interstitial H near the interface of amorphous Al2O3 on amorphous SiO2, 0.3 Å into the amorphous SiO2 from interface 2, bonded to 1 O at charge +1, bonded to 1 Al at charge -1
functional: HSE
remark: one site in one model
net spin magnetic moment in charge state +1: 0.00 Bohr magnetons
d(H–O), shortest bond of the H atom, q = +1: 0.998 angstrom
IAO charge of the H atom, charge state +1: 0.40 e

an O vacancy with added N near the interface of amorphous SiO2 on amorphous InGaZnO4, 1.3 Å into the amorphous InGaZnO4 from interface 1
functional: HSE
remark: one site in one model
net spin magnetic moment in charge state -1: 0.00 Bohr magnetons
d(N–Ga), shortest bond of the N atom, q = -1: 1.874 angstrom
IAO charge of the N atom, charge state -1: -1.08 e

Si vacancy near the interface of SiO₂ on the (0001) and (000-1) faces of 4H-SiC, in 4H-SiC, 3.2 Å from interface 1 on the Si face (0001) facing SiO₂, bonded to 4 C
functional: HSE
remark: one site in one model; the defect moves or rebonds away from this site
net spin magnetic moment in charge state +2: 0.00 Bohr magnetons
minimum C–C distance across the vacancy (q = +2): 1.51 angstrom

V_Ga decorated with H near the a-Al₂O₃/a-InGaZnO₄ interface, d_int = 2.2 Å (in a-InGaZnO₄, from interface #1)
functional: HSE
remark: one site in one model; the passivant doesn't stay bonded at the defect; its depth differs with its charge
net spin magnetic moment in charge state -2: 0.00 Bohr magnetons
d(H–O), shortest bond of the H atom, q = -2: 0.961 angstrom
IAO charge of the H atom, charge state -2: 0.37 e

single Ti adatom on a freestanding 1T-PtS₂ monolayer
functional: HSE
remark: the same atoms are lower as another defect; such sites, shapes and spins missed their lab check
total spin magnetisation (q = +2): 2 Bohr magnetons
minimum Ti–S distance for defect charge +2: 2.47 angstrom
Ti height above the top atomic layer in charge state +2: 1.48 angstrom
QB(Ti) at q = +2: 1.46 e
minimum Ti–S distance for defect charge +1: 2.16 angstrom
QB(Ti) at q = +1: 1.74 e

SiO₂/Si(001) interface (model 2), Si dangling bond (backed by three Si, a centre of the Pb family) near the interface, depth in Si = 1.1 Å, relative to interface 1
functional: HSE
remark: one site in one model
net spin magnetic moment in charge state +1: 0.00 Bohr magnetons
Si–Si bond length, the shortest bond of the Si atom, in charge state +1: 2.32 angstrom
IAO charge of the Si atom, charge state +1: 0.15 e

O2 on S's site in free-standing monolayer 2H-MoS2
functional: HSE
remark: such sites, shapes and spins missed their lab check
total spin magnetisation (q = 0): 0.0 Bohr magnetons

isolated Br atom on suspended pristine monolayer h-BN, atom at the site where it lands
functional: rev-vdW-DF2 on r2SCAN+rVV10 geometries
total magnetic moment: 1 Bohr magnetons

H_i near the a-HfO₂/a-In₃GaZn₂O₈ interface, 3.0 Å from interface 1 in a-In₃GaZn₂O₈, bonded to 1 O for q = +1 and to 1 Hf + 1 Zn for q = -1
functional: HSE
remark: one site in one model
net spin magnetic moment in charge state 0: 1 Bohr magnetons
IAO charge of the H atom, charge state 0: 0.05 e
largest atomic Hirshfeld spin population, on H, charge state 0: 0.60 Bohr magnetons

Al_N defect in a freestanding h-BN monolayer
functional: HSE
remark: the same atoms are lower as another defect; such sites, shapes and spins missed their lab check
total spin magnetisation (q = +1): 1 Bohr magnetons
minimum Al–B distance for defect charge +1: 2.25 angstrom
QB(Al) at q = +1: 0.91 e
total spin magnetisation (q = 0): 0.0 Bohr magnetons
minimum Al–B distance for defect charge 0: 2.13 angstrom
QB(Al) at q = 0: 0.96 e

interstitial H near the interface of orthorhombic HfO2(100) on amorphous SiO2, 0.8 Å into the amorphous SiO2 from interface 2, bonded to 1 O at charge +1, bonded to 2 Hf at charge -1
functional: HSE
remark: one site in one model
net spin magnetic moment in charge state +1: 0.00 Bohr magnetons
d(H–O), shortest bond of the H atom, q = +1: 0.964 angstrom
IAO charge of the H atom, charge state +1: 0.43 e

an O vacancy with added S near the interface of amorphous Al2O3 on amorphous In3GaZn2O8, 0.4 Å into the amorphous In3GaZn2O8 from interface 1
functional: HSE
remark: one site in one model; the passivant doesn't stay bonded at the defect
net spin magnetic moment in charge state +3: 1 Bohr magnetons
d(S–O), shortest bond of the S atom, q = +3: 1.622 angstrom
IAO charge of the S atom, charge state +3: 0.40 e
largest atomic Hirshfeld spin population, on S, charge state +3: 0.65 Bohr magnetons

interstitial H atom near the interface of a Si₃N₄ layer on Si(001), 0.2 Å into Si, measured from interface 2, 1 N bonds (q = +1), 1 Si bonds (q = -1)
functional: HSE
remark: one site in one model
net spin magnetic moment in charge state -1: 0.00 Bohr magnetons
d(H–Si), shortest bond of the H atom, q = -1: 1.46 angstrom
IAO charge of the H atom, charge state -1: -0.15 e

In vacancy–H complex near the amorphous Al₂O₃/bixbyite In₂O₃(001) interface, 3.7 Å inside the bixbyite In₂O₃ layer, measured from interface 1
functional: HSE
remark: one site in one model
net spin magnetic moment in charge state 0: 0.00 Bohr magnetons
d(H–O), shortest bond of the H atom, q = 0: 0.971 angstrom
IAO charge of the H atom, charge state 0: 0.41 e

interstitial Se atom located within the sheet of suspended single-layer Janus 2H-WSSe
functional: HSE
remark: the same atoms are lower as another defect; may be a broken-symmetry spin state; such sites, shapes and spins missed their lab check
total spin magnetisation (q = -1): 1 Bohr magnetons
total spin magnetisation (q = -2): 0.0 Bohr magnetons

interstitial H near the interface of pseudomorphic Si₀.₅Ge₀.₅ on Si(001), 0.0 Å into the Si from interface 1, bonded to 1 Ge + 1 Si at charge +1, bonded to 1 Si at charge -1
functional: HSE
remark: one site in one model
net spin magnetic moment in charge state 0: 1 Bohr magnetons
d(H–Si), shortest bond of the H atom, q = 0: 1.569 angstrom
IAO charge of the H atom, charge state 0: -0.10 e
largest atomic Hirshfeld spin population, on Ge, charge state 0: 0.21 Bohr magnetons